Computed values

formula  space group  system  theory  remark  distance from the Cu atom to its nearest neighbour, As (charge -1) [Å]  displacement of the Cu atom from the lattice site (charge -1) [Å]
zinc-blende InAs  F-43m  Cu on In's site  DD-RSH-CAM  this charge state isn't settled  2.47  0.04